Computed values

| Crystal | Symmetry | System | Theory | Result |
|---|---|---|---|---|
| monoclinic PbBe2BPO7 | Pc, no. 7 | - | r2SCAN | net spin moment 0.00 μB/atom |
| rhombohedral TlMo(PO4)3 | R-3, no. 148 | - | r2SCAN | volume per atom 14.4 Å^3/atom |
| LiInSe2 | R-3m | - | r2SCAN+rVV10 | formation energy -0.99 eV atom⁻¹ |
| orthorhombic Ni9Be2Ge2As2 | Fmm2, no. 42 | carbon in an interstitial position | r2SCAN | binding energy for single-C insertion -2.75 eV; effective volume of one added carbon atom 11.6 Å^3; Δμ_tot of the cell upon incorporation of a single C atom 0.00 μB |